{"formula": "Ga3 In1 S1 Se3", "sg": "P3m1, trigonal", "case": "neutral interstitial S (Sᵢ), 32-atom cell, from the pure elements", "xc": "rev-vdW-DF2", "remark": "doubtful: it includes the strain energy of another functional's geometry", "formation energy E_f [eV]": 0.02}
{"formula": "MoPBr", "case": "neutral P-on-Br antisite in a sheet, 36-atom cell, from the pure elements", "xc": "PBE", "formation energy E_f [eV]": -0.09}
{"formula": "B20 CoSi", "sg": "P2₁3, cubic", "case": "neutral antisite Si on the Co sublattice (Si_{Co}), 32-atom cell, Si-rich", "xc": "PET-MAD-S 1.6 (machine-learned potential)", "formation energy E_f [eV]": 2.68}
{"formula": "ordered In₀.₂₅Ga₀.₇₅Sb", "sg": "P-43m, cubic", "case": "neutral antisite Sb on the Ga sublattice (Sb_{Ga}), 32-atom cell, from the pure elements", "xc": "PET-MAD-S 1.6 (machine-learned potential)", "formation energy E_f [eV]": 1.60}
{"formula": "HfZr2SiO8", "sg": "I-4", "case": "neutral O vacancy (4-fold site), 24-atom cell, from the pure elements", "xc": "LDA", "remark": "doubtful: it includes the strain energy of another functional's geometry", "formation energy E_f [eV]": 6.43}
{"formula": "Mo4 S6 Se1 Te1", "sg": "Cm, monoclinic", "case": "neutral antisite S on the Mo sublattice (S_{Mo}) (site 4 of 4), 24-atom cell, from the pure elements", "xc": "rVV10", "remark": "doubtful: it includes the strain energy of another functional's geometry", "formation energy E_f [eV]": 4.75}
{"formula": "BaSrNb2O6", "sg": "P4/mmm", "case": "neutral H interstitial, 30-atom cell, from the pure elements", "xc": "r2SCAN", "remark": "doubtful: it includes the strain energy of another functional's geometry", "formation energy E_f [eV]": 1.29}
{"formula": "ordered Hg₀.₈Zn₀.₂Te", "sg": "Cm, monoclinic", "case": "neutral Hg vacancy (V_{Hg}) (site 4 of 4), 30-atom cell, from the pure elements", "xc": "LDA", "remark": "doubtful", "formation energy E_f [eV]": 1.43}